Computed values

* D03 Fe$_3$Ga: PBEsol magnetic moment 1.5 μ_B/atom
* ordered PbZr$_{0.5}$Ti$_{0.5}$O$_3$ [Fm$\bar{3}$m, cubic]: vdW-DF formation energy from the elements -2.6 eV per atom
* S2Se2VW [P3m1], +2% biaxial strain parallel to (0001): PBE+D3(BJ) density of states within about 0.2 eV of the Fermi energy 0.255 states/eV per atom, electron spin polarization in an energy window around E$_F$ -56.35 %, highest spin magnetic moment among all atomic sites 0.760 μ_B, energy difference ΔE with respect to the unstrained lattice 10.23 meV per atom, mean in-plane stress (negative in compression) 4.434 GPa
* Sr$_2$HfSnO$_6$ [I4/m, tetragonal], +3% equibiaxial strain in (001): PBE calculated band gap E$_g$ 3.7 eV